DFT results

Calculations on Na<sub>2</sub>MgSi [P6<sub>3</sub>/mmc] with DFT (r2SCAN) yield a cell volume per atom of 23.4 A^3/atom.
With rVV10, we obtain for BeTe<sub>2</sub> [P-42<sub>1</sub>m] a cell volume per atom of 28.9 A^3/atom.
Calculations on PbMgSc2O5 [Cmcm] with DFT (r2SCAN) yield a net spin moment of 0.00 μ_B/atom.
With DFT (r2SCAN), we obtain for SrCeN<sub>2</sub> [Pmmm] a theoretical density of 6.11 g/cm3, a formation energy ΔE<sub>cp</sub> relative to the most competing phases of 90 meV atom⁻¹ and a cohesion energy of 5.15 eV/atom.
With DFT (r2SCAN), we obtain for LaAuAs<sub>2</sub> [Amm2] a ΔH<sub>f</sub> of -0.93 eV/atom.
Calculations on LiCu<sub>3</sub>HfSe<sub>4</sub> [P-43m] with hybrid DFT (HSE06) yield a net spin moment of 0.00 μ_B/atom.
Calculations on Na<sub>2</sub>BeB<sub>6</sub> [P4/mmm] with DFT (PBE) yield a cell volume per atom of 12.3 A^3/atom.
Experiment gives VI2 (CdI2 type, P-3m1) a formation enthalpy of -252 kJ/mol, or -0.871 eV/atom. Calculations on VI<sub>2</sub> [Pbcn] with r²SCAN+rVV10 yield a ΔH<sub>f</sub> of -0.76 eV/atom.
With r²SCAN+U, we obtain for Sr9FeO10 [C2/m] a theoretical density of 4.93 g/cm3.
Calculations on K<sub>3</sub>NaO<sub>2</sub> [Ibam] with hybrid DFT (HSE06) yield a net spin moment of 0.00 μ_B/atom.
With DFT (r2SCAN), we obtain for Ca<sub>2</sub>HfTiO<sub>6</sub> [R3] a cell volume per atom of 12.8 A^3/atom.
With DFT (r2SCAN), we obtain for Y<sub>2</sub>ZrPt<sub>2</sub> [P4/mbm] a cell volume per atom of 22.7 A^3/atom.
Calculations on BaLaBiMnO<sub>6</sub> [P2<sub>1</sub>] with r²SCAN+U yield a maximum local moment m<sub>max</sub> of 2.67 μB, a magnetic polarization J of 0.00 T and a FM stabilisation energy against the most favourable competing order of -8 meV per magnetic atom.
Calculations on orthorhombic Na2ThF6 [Immm, #71] with DFT (r2SCAN) yield a net spin moment of 0.00 μ_B/atom.
With hybrid DFT (HSE06), we obtain for SrBe<sub>2</sub>F<sub>6</sub> [I4/mcm] a calculated bandgap energy of 9.78 eV.
With DFT (r2SCAN), we obtain for Sc<sub>2</sub>ZrCl<sub>4</sub> [Cm] a cell volume per atom of 24.6 A^3/atom.
With r²SCAN+D4, we obtain for BiHg<sub>3</sub>Se<sub>4</sub>Cl [P6<sub>3</sub>mc] a theoretical density of 7.66 g/cm3 and a formation energy ΔE<sub>cp</sub> relative to the most competing phases of 45 meV atom⁻¹.
With r²SCAN+rVV10, we obtain for Rb<sub>2</sub>ZnI<sub>4</sub> [P2<sub>1</sub>/m] a net spin moment of 0.00 μ_B/atom.
With DFT (r2SCAN), we obtain for KSi<sub>3</sub>AsS<sub>5</sub> [P1] a ΔH<sub>f</sub> of -0.76 eV/atom.
With DFT (r2SCAN), we obtain for GdYb4O4 [I4/m] a theoretical density of 10.75 g/cm3, a formation energy ΔE<sub>cp</sub> relative to the most competing phases of 89 meV atom⁻¹, a cohesion energy of 5.34 eV/atom and a N(E<sub>F</sub>) of 0.39 per eV per atom.
With DFT (r2SCAN), we obtain for ThSn2O4 [I4/mmm] a ΔH<sub>f</sub> of -2.53 eV/atom.
Calculations on Au<sub>6</sub>SeS<sub>3</sub> [P1] (compare: mixture) with DFT (PBEsol) yield a GGA-PBEsol bandgap E<sub>g</sub> of 1.11 eV.
With r²SCAN+rVV10, we obtain for CdPbPo2 [R-3m] a theoretical density of 9.31 g/cm3, a formation energy ΔE<sub>cp</sub> relative to the most competing phases of 43 meV atom⁻¹, a cohesion energy of 2.61 eV/atom and a N(E<sub>F</sub>) of 0.09 per eV per atom.
With hybrid DFT (HSE06), we obtain for Au<sub>2</sub>BrCl [C2/m] a calculated lowest direct bandgap of 2.74 eV.
Calculations on Ca<sub>2</sub>SiB<sub>2</sub>O<sub>7</sub> [P-42<sub>1</sub>m] with G0W0@r²SCAN yield a calculated direct–fundamental quasiparticle gap difference (G₀W₀, electron–hole interaction neglected) of 0.16 eV.
Calculations on ScZrBi [I4/mmm] with DFT (r2SCAN) yield a ΔH<sub>f</sub> of -0.44 eV/atom.
Calculations on PbMnO3 [R-3m] with r²SCAN+U yield a cell volume per atom of 13.4 A^3/atom.
With DFT (PBE), we obtain for half-Heusler MgCuBi [F-43m] a theoretical density of 7.39 g/cm3, a formation energy ΔE<sub>cp</sub> relative to the most competing phases of 8 meV atom⁻¹, a cohesion energy of 2.64 eV/atom and a N(E<sub>F</sub>) of 0.20 per eV per atom.
With DFT (r2SCAN), we obtain for Na5V3O8 [P1] a cell volume per atom of 10.6 A^3/atom.
Calculations on Cu<sub>4</sub>V<sub>2</sub>O<sub>9</sub> [P1] with DFT (r2SCAN) yield a maximum local moment m<sub>max</sub> of 0.63 μB, a magnetic polarization J of 0.00 T and a FM stabilisation energy against the most favourable competing order of -35.4 meV per magnetic atom.
With DFT (r2SCAN), we obtain for Cs2SnF6 [P-3m1] a ΔH<sub>f</sub> of -3.02 eV/atom.
With r²SCAN+rVV10, we obtain for Tl<sub>2</sub>PbTe<sub>2</sub> [R-3m] a theoretical density of 8.28 g/cm3, a formation energy ΔE<sub>cp</sub> relative to the most competing phases of 50 meV atom⁻¹ and a cohesion energy of 2.93 eV/atom.